First-principles data

Q: What does GGA-PBEsol give for tetragonal Ti4MoRu3 (P4/mmm, #123)?
A: The bulk modulus B is 221 GPa.

Task: estimate the GGA-PBEsol result for cubic Sr4PoS3 (Pm-3m, #221).
Answer: bulk modulus B 45 GPa

Q: What does MACE-MPA-0 (machine-learned potential) give for trigonal PdAuNiSn2 (P3m1, #156)?
A: The bulk modulus B is 101 GPa.

Task: estimate the SevenNet-0+D3(BJ) (machine-learned potential) result for monoclinic Al2Se5 (C2/m, #12).
Answer: bulk modulus B 26 GPa

Q: What does MACE-MPA-0+D3(BJ) (machine-learned potential) give for orthorhombic TiSiO4 (Pmc21, #26)?
A: The bulk modulus B is 25 GPa.

Q: What does SevenNet-0 (machine-learned potential) give for rhombohedral V2CSn (R-3m, #166)?
A: The bulk modulus B is 174 GPa.

Task: estimate the MACE-MPA-0 (machine-learned potential) result for tetragonal Ba2Nb2Se2OF2 (I4/mmm, #139).
Answer: bulk modulus B 80 GPa

Q: What does MACE-MPA-0 (machine-learned potential) give for orthorhombic CuAl5 (Pmmm, #47)?
A: The bulk modulus B is 85 GPa.